First-principles data

compound & case & theory & remark & result \\
\hline
amorphous HfO2 with 6.7 OH per nm² & reaction O-H* + Y(MeCp)3 → O-Y(MeCp)2* + MeCpH (Y(MeCp)3 = tris(methylcyclopentadienyl)yttrium), 1.19 nm² cell & ωB97M-V//r2SCAN+rVV10 & r2SCAN+rVV10 missed its lab check on barriers; a lower path may exist; one patch of a glass that a learned potential made & transition-state energy relative to the separated reactants -0.75 eV \\
clean Cu(111) surface & reaction HfCl4 → HfCl3* + Cl* at a full inhibitor layer of phenylphosphonic acid (bound by PhPO3H2 → PC6H6O3* + ½ H2; 4.7 per nm²), lateral cell area: 1.48 nm² & rev-vdW-DF2//r2SCAN+rVV10 & not checked against measurements; the inhibitors move aside, over an unknown barrier; the top may be a constrained point on the way into the layer & transition-state energy relative to the separated reactants 3.22 eV; shift of the transition-state energy by the inhibitor, inhibited less uninhibited surface, each at its best site 3.85 eV \\